We ran GGA-PBEsol on the (101) surface of Li4SSe (P4/mmm) (13.4 Å film) and found that its ionization potential is 4.53 eV.